* ZrNbMo4 (P-3m1), on the lattice of WNbMo4: optB86b-vdW density of states within about 0.2 eV of the Fermi energy 0.627 states/eV per atom
* Ti2GaN (R-3m), strained +1.5% in shear between [1-100] and [0001]: DFT (LDA) density of states within about 0.2 eV of the Fermi energy 0.406 states/eV per atom, ⟨v_F⟩ 3.376 10⁵ m/s, elastic strain energy 0.971 meV/atom, shear stress σ_s 1.686 GPa
* Ru2PtIn (I4/mmm): DFT-PBEsol density of states within about 0.2 eV of the Fermi energy 0.986 states/eV per atom, ⟨v_F⟩ 3.010 10⁵ m/s, VRH shear modulus G 100.8 GPa, Young's modulus (Voigt–Reuss–Hill average) 265.5 GPa, elastic tensor component C11 352.3 GPa, elastic tensor component C12 170.7 GPa
* Zr3NiO (Cmcm): HISS density of states within about 0.2 eV of the Fermi energy 0.436 states/eV per atom
* PtIn2 (Fm-3m), +4.5% shear strain between [110] and [001]: DFT (LDA) density of states within about 0.2 eV of the Fermi energy 0.372 states/eV per atom, ⟨v_F⟩ 11.38 10⁵ m/s, elastic strain energy 3.975 meV/atom, shear stress σ_s 1.442 GPa
* ScHf4Ti (Amm2), biaxially strained by -2.4% in the (100) plane: DFT-HSE06 density of states within about 0.2 eV of the Fermi energy 0.473 states/eV per atom, elastic strain energy 16.84 meV/atom, avg. in-plane stress (+ = tension) -5.401 GPa
* VRh7 (Fm-3m): DFT-HSE06 density of states within about 0.2 eV of the Fermi energy 0.812 states/eV per atom, VRH shear modulus G 181.4 GPa, Young's modulus (Voigt–Reuss–Hill average) 451.1 GPa, elastic tensor component C11 470.6 GPa, elastic tensor component C12 204.1 GPa, elastic tensor component C44 223.1 GPa
* CaCdGe (P4/nmm), in the CaMgGe lattice: WC density of states within about 0.2 eV of the Fermi energy 0.216 states/eV per atom